DFT results

At the r²SCAN level, Pd₂Ni₇ (P-62m, no. 189) shows a net spin moment of 0.67 μB per atom.

At the r²SCAN level, AuIrF₆ (R-3, no. 148) shows a net spin moment of 0.25 μB per atom.

According to HSE06, Mg₈RhU₂ (P4/mmm, no. 123) has a net spin moment of 0.60 μB per atom.

At the PBEsol level, FePt6Ni (P4/mmm) (+1.5% biaxial strain in the (001) plane) shows a net spin moment of 0.18 μB per atom.

According to PBEsol, Cr₂Ti₂HfN₅ (R3m, no. 160) (ε_biax = -3.6% in the (10-10) plane) has a net spin moment of 0.36 μB per atom.

At the r2SCAN+rVV10 level, MgCo2AsP (Fmm2) (Fmm2 order) shows a net spin moment of 0.24 μB per atom.

At the PBEsol level, In₃Co₄Mn (R-3m, no. 166) (ε_biax = +1.5% in the (0001) plane) shows a net spin moment of 0.69 μB per atom.

According to HSE06, BaCuMnSe3 (P21/m) has a net spin moment of 0.67 μB per atom.